transition-state theory on rev-vdW-DF2//r2SCAN+rVV10 predicts that the reaction O-H* + SiMe2(nOct)(NMe2) → O-SiMe2(nOct)* + HNMe2 (SiMe2(nOct)(NMe2) = (dimethylamino)dimethyl(octyl)silane) on amorphous HfO2 with 6.7 OH per nm² (2.39 nm² cell, gas at 10 Pa) (remark: not checked against measurements; one patch of a glass that a learned potential made) has a Arrhenius activation energy of desorption of the gaseous product (250 °C) of 0.46 eV and a log10 of the rate constant of desorption of the gaseous product in s⁻¹ (250 °C) of 11.8.
rev-vdW-DF2//r2SCAN+rVV10 predicts that MoOCl4 adsorbed on bare ruthenium(10-10) (supercell area of 0.92 nm²) (remark: this method missed its lab check on desorption; a bond of the adsorbed molecule is much longer than in the gas; its electronic state is in doubt; r2SCAN+rVV10's magnetism here may be an artefact) has a molecular adsorption energy (negative if bound) of -5.85 eV.
transition-state theory on r2SCAN+rVV10 predicts that tetrakis(dimethylamido)hafnium adsorbed on a full inhibitor layer of aniline (bound by aniline → C6H6N* + H*; 1.4 per nm²) on dehydrated amorphous SiO2 with 1.4 free OH groups per nm² and strained, exposed Si atoms (1.45 nm² supercell, gas pressure 10 Pa) (remark: not checked against measurements; one patch of a glass that a learned potential made; the slab has a lower form; with estimated vibrations) has a log10 of the equilibrium fractional coverage by the intact molecule, ignoring reactions (250 °C) of -1.2.
transition-state theory on r2SCAN+rVV10 predicts that the reaction [C4H9S]* + GaCl3 → Cl* + [C4H9S]GaCl2 at a full inhibitor layer of butanethiol (bound by BuSH → C4H9S* + ½ H2; 5.6 per nm²), less one molecule per cell, on bare TiN(100) (1.78 nm² cell, gas at 10 Pa) (remark: not checked against measurements; from a constrained structure, not a true saddle; in the adsorbed product the ligand only bridges to the surface; the reference layer relaxed to a lower form; the top may be a constrained point on the way into the layer; with estimated vibrations) has a log10 of the net rate per site in s⁻¹, ignoring competing reactions (150 °C) of -2.0, a log10 of the net rate per site in s⁻¹, ignoring competing reactions (250 °C) of -1.7 and a log10 of the net rate per site in s⁻¹, ignoring competing reactions (350 °C) of -1.4.